DFT results

- wurtzite ZnO (space group P63mc), Ag on Zn's site next to Li on Zn's site, charge -1, spin 1/2, about Cs symmetry, nucleus: Zn with 4 O at 1.92 to 1.98 Å, 3.21 Å from the atom with the most spin, mean of 2 alike: DD-PBE0 on HSE06 geometries ⁶⁷Zn electric quadrupole coupling e²qQ/h -6.62 MHz, Voronoi atomic spin population ρ 0.001 electrons
- wurtzite AlN (space group P63mc), Zn on Al's site, charge +1, spin 1, about Cs symmetry, nucleus: Zn with 4 N at 1.92 to 2.15 Å, part of the defect, 2.12 Å from the atom with the most spin: HSE06 hybrid DFT ⁶⁷Zn electric quadrupole coupling e²qQ/h -43.9 MHz, asymmetry parameter of the electric-field-gradient (EFG) tensor 0.55, Voronoi atomic spin population ρ 0.101 electrons, s contribution to the site's PAW-sphere spin magnetisation -0.030 electrons, p-orbital spin population in the atom's PAW sphere 0.050 electrons, atomic d spin population ρd (PAW sphere) 0.091 electrons